Computed values

We ran GGA-PBEsol on trigonal GaIn5P4As2 (No. 156) and found that its stiffness matrix element C44 is 27.66 GPa, its Hill-averaged Poisson ratio is 0.290, its Vickers hardness predicted by an empirical model is 4.730 GPa, its v_L (polycrystal) is 4.601 km s⁻¹, its v_t (polycrystal) is 2.504 km s⁻¹ and its θ_D from elastic constants is 282.8 K.

We ran GGA-PBEsol on tetragonal CuRh (No. 129) and found that its θ_D from elastic constants is 416.7 K.